Simulation summary

Crystal	Symmetry	Case	Functional	Strain perpendicular to the (001) plane [%]
MgZn4Se5	I-4m2	under biaxial strain of -3% in the (001) plane	DFT-r2SCAN	3.463